## InGaN₂ (I4̄2d), T = 600 K
DFT (r2SCAN) results
phonon frequency at which cumulative κ_lat reaches 50% of the total: 83 cm-1
phonon frequency at which cumulative κ_lat reaches 90% of the total: 196 cm-1

## CuMgO₂ (I4₁/amd), T = 600 K
DFT (r2SCAN) results
phonon frequency at which cumulative κ_lat reaches 50% of the total: 93 cm-1
phonon frequency at which cumulative κ_lat reaches 90% of the total: 291 cm-1

## FeSi2 (Cmce), at 300 K
DFT (r2SCAN) results
phonon frequency at which cumulative κ_lat reaches 50% of the total: 137 cm-1
phonon frequency at which cumulative κ_lat reaches 90% of the total: 297 cm-1

## LiGaS2 (Pna21), at 600 K
DFT (r2SCAN) results
phonon frequency at which cumulative κ_lat reaches 50% of the total: 53 cm-1
phonon frequency at which cumulative κ_lat reaches 90% of the total: 117 cm-1

## BaSi(BO₃)₂ (R3̄), T = 300 K
DFT (r2SCAN) results
phonon frequency at which cumulative κ_lat reaches 50% of the total: 89 cm-1
phonon frequency at which cumulative κ_lat reaches 90% of the total: 402 cm-1

## AgHf₂TeO₈ (Cmmm), T = 300 K
DFT (r2SCAN) results
phonon frequency at which cumulative κ_lat reaches 50% of the total: 73 cm-1
phonon frequency at which cumulative κ_lat reaches 90% of the total: 207 cm-1

## YAlTeO₆ (P3̄1c), T = 300 K
DFT (r2SCAN) results
phonon frequency at which cumulative κ_lat reaches 50% of the total: 81 cm-1
phonon frequency at which cumulative κ_lat reaches 90% of the total: 201 cm-1

## orthorhombic GdMnO₃, T = 300 K
r2SCAN+U results
phonon frequency at which cumulative κ_lat reaches 50% of the total: 65 cm-1
phonon frequency at which cumulative κ_lat reaches 90% of the total: 333 cm-1

## CuGaGeS₄ (I4̄), T = 300 K
DFT (r2SCAN) results
phonon frequency at which cumulative κ_lat reaches 50% of the total: 49 cm-1
phonon frequency at which cumulative κ_lat reaches 90% of the total: 75 cm-1

## SrMg₂P₂ (P3̄m1), T = 600 K
DFT (r2SCAN) results
phonon frequency at which cumulative κ_lat reaches 50% of the total: 69 cm-1
phonon frequency at which cumulative κ_lat reaches 90% of the total: 197 cm-1

## Ag₂Mg₂TeO₆ (C2/m), T = 600 K
DFT (r2SCAN) results
phonon frequency at which cumulative κ_lat reaches 50% of the total: 47 cm-1
phonon frequency at which cumulative κ_lat reaches 90% of the total: 183 cm-1

## GeIrTe (P2₁/c), T = 300 K
DFT (r2SCAN) results
phonon frequency at which cumulative κ_lat reaches 50% of the total: 62 cm-1
phonon frequency at which cumulative κ_lat reaches 90% of the total: 127 cm-1